dissociative electron ionisation of an isolated IrO2H2 molecule giving neutral Ir(O)H2, O⁺ and 2 outgoing electrons was studied in CCSD(T)//ωB97X-D3(BJ) (remark: not checked against measurements; some of this molecule's thresholds have a large triples correction), where its thermochemical reaction threshold ΔE(0 K) equals 18.39 eV.

the reaction Cu(hfac)(cod)* → Cu(CF3C(O)CC(CF3)O)(cod)* + H* on Cu(111) (cod: 1,5-cyclooctadiene, hfac: hexafluoroacetylacetonate) was studied in r2SCAN+rVV10//rev-vdW-DF2 (remark: this method puts whole depositions too far uphill), where its ΔE of reaction with adsorbates at infinite separation equals -0.02 eV.

SiHI3 adsorbate on Ni-terminated δ-Ni2Si(100) (lattice axes b < a < c) was studied in rev-vdW-DF2 (remark: this method missed its lab check on binding energies; some starts fell apart, so it may be short-lived), where its harmonic Gibbs free energy of adsorption at 10 Pa and 200 °C equals -1.11 eV, its harmonic Gibbs free energy of adsorption at 10 Pa and 300 °C equals -0.85 eV and its harmonic Gibbs free energy of adsorption at 10 Pa and 400 °C equals -0.58 eV.

the Al vacancy on Al/Sc-terminated C15 Al2Sc(110) (ideal surface with the energetically preferred termination) was studied in RPBE + transition-state theory with r2SCAN vibrations (remark: the same calculation in r2SCAN missed its lab check on pure metals' adatoms; its lowest form is Al vacancy plus Al on Sc's site plus Sc on Al's site; uses lower magnetic states in which it wasn't relaxed; this ideal face wouldn't be stable in equilibrium), where its log₁₀(D_∥ / cm² s⁻¹) of the defect at 300 °C, parallel to [-110] equals -9.0, its decimal logarithm of the thickness-weighted surface mass diffusivity δD in cm³/s at 100 °C, [-110] direction, in the stoichiometric crystal equals -30.3, its decimal logarithm of the thickness-weighted surface mass diffusivity δD in cm³/s at 300 °C, [-110] direction, in the stoichiometric crystal equals -23.0 and its decimal logarithm of the thickness-weighted surface mass diffusivity δD in cm³/s at 400 °C, [-110] direction, in the stoichiometric crystal equals -21.0.

A Br atom (in Br3Hf; bonded to Hf; one of 3 alike) of the adsorbed product of the step Si-H* + HfBr4 → Si-HfBr3* + HBr on Si(100)-(2×1), with one H on each dimer atom (coverage 0.85 per nm²) was studied in HSE06 ΔSCF on r2SCAN+rVV10 geometries (remark: its lab check passed, but had no case like this; the product may have lower forms), where its Br 3d5/2 XPS binding energy referred to the vacuum level of the surface before adsorption and calibrated to a single measured peak equals 74.69 eV.

Al,Y-codoped polar orthorhombic (Pca2_1) HfO2 with Al on 6.25% and Y on 6.25% of the cation sites and compensating vacancies on 3.12% of the O sites (stress-free, Hf28Al2Y2O62 SQS supercell, one configuration) was studied in hybrid DFT (HSE06) (remark: not checked against measurements; the polar phase is strongly distorted), where its a-axis lattice parameter equals 5.220 Å, its b-axis length equals 5.062 Å and its c equals 5.067 Å.

The reaction P-O + HCl → P-Cl + H-O of one molecule with one P-O bond in amorphous phosphosilicate with a 1:8 phosphorus-to-silicon atom ratio (represented by Si32P4O74) (one representative 1.56 Å P–O bond in a 144° P–O–Si linkage, with 4 O ligands on the attacked P and 1 P and 1 Si on the leaving O) was studied in r2SCAN on r2SCAN+rVV10 geometries (remark: not checked against measurements; the glass is a bond-switching model), where its pre-reaction complex (PRC) formation energy from the free gas molecule and the empty glass host equals -0.22 eV.

Within transition-state theory with Eckart tunneling on ωB97M-V//ωB97X-D3(BJ), the reaction of Ti(CH3)Cl3 with HCl to form TiCl4 and CH4 in the gas phase (remark: this method missed its lab check on rates) is found to have a log10(k_∞/k_coll) at 100 °C of -13.2, a log10(k_∞/k_coll) at 200 °C of -11.3, a log10(k_∞/k_coll) at 300 °C of -10.1 and a log10(k_∞/k_coll) at 400 °C of -9.2.